First-principles data

- zinc selenide, Si_Zn center: r²SCAN Bader charge of the Si atom (defect charge +2) 2.14 e, Bader charge of the Si atom (defect charge +1) 1.17 e, Bader charge of the Si atom (defect charge 0) 0.82 e
- reaction SiH3OC(CH3)(CHC(CH3)(O))* → SiH2OC(CH3)(CHC(CH3)(O))* + H* on Sc/Si-terminated ScSi(010) (axes c < a < b): rev-vdW-DF2 (remark: this method missed its lab check; it probably has a faster way to split) energy of the transition state relative to the gas-phase reactant -3.02 eV
- Σ5 (310)[001] symmetric tilt grain boundary in CsCl-type RuAl: PBEsol + Landauer transport (remark: the same calculation in r2SCAN missed its lab check on pure metals' clean boundaries) specific resistance 2.23 fΩ m², mean electron reflection probability 74.5 %, Landauer conductance per area 0.3342 ×10¹⁵ S/m²
- adsorbed COOH on Mo(110) with preadsorbed O at 6.2 atoms/nm², slab cell with a surface area of 1.12 nm²: optB88-vdW//rev-vdW-DF2 (remark: the same calculation in rev-vdW-DF2 missed its lab check on clean surfaces) formation energy (against H2O(g), CH4(g) and H2(g)) 0.75 eV, change in adsorption energy from the clean surface (positive if weaker) 0.23 eV